| Formula | Symmetry | Method | Result |
|---|---|---|---|
| Mg2MnTaN4 | #10 | r2SCAN | states at Fermi level with spin-orbit coupling 0.16 per eV per atom; cohesive energy with spin-orbit coupling 5.24 eV/atom |
| Ti3TaPd2 | #123 | r2SCAN | states at Fermi level with spin-orbit coupling 0.95 per eV per atom |
| Ca3Pd2Pt | P4/mmm | r2SCAN | states at Fermi level with spin-orbit coupling 0.29 per eV per atom |
| Ag5Au2 | #15 | r2SCAN | states at Fermi level with spin-orbit coupling 0.27 per eV per atom |
| BiPdSe | P3m1 | r2SCAN | states at Fermi level with spin-orbit coupling 0.47 per eV per atom |
| TaPd6Ga | #123 | r2SCAN | states at Fermi level with spin-orbit coupling 0.14 per eV per atom |
| MnFe4Ir15 | P4/mmm | r2SCAN | states at Fermi level with spin-orbit coupling 0.84 per eV per atom; cohesive energy with spin-orbit coupling 6.00 eV/atom |
| La3Ir2 | #164 | r2SCAN | states at Fermi level with spin-orbit coupling 0.65 per eV per atom; cohesive energy with spin-orbit coupling 5.54 eV/atom |
| SiTe | #166 | r2SCAN+rVV10 | states at Fermi level with spin-orbit coupling 0.05 per eV per atom |
| NdIrGe | #62 | r2SCAN | states at Fermi level with spin-orbit coupling 0.53 per eV per atom |
| YNpAs2 | P4/mmm | r2SCAN | states at Fermi level with spin-orbit coupling 0.34 per eV per atom |
| Hf2ZnN | #166 | r2SCAN | states at Fermi level with spin-orbit coupling 0.33 per eV per atom; cohesive energy with spin-orbit coupling 5.62 eV/atom |
| V2CoPt | P4/mmm | r2SCAN | states at Fermi level with spin-orbit coupling 0.82 per eV per atom; cohesive energy with spin-orbit coupling 5.10 eV/atom |
| Sc2CoPt | #123 | r2SCAN | states at Fermi level with spin-orbit coupling 0.40 per eV per atom; cohesive energy with spin-orbit coupling 5.28 eV/atom |
| Er5Au2Bi | #140 | r2SCAN | states at Fermi level with spin-orbit coupling 0.75 per eV per atom |
| Pd15GaBi4 | #123 | r2SCAN | states at Fermi level with spin-orbit coupling 0.59 per eV per atom |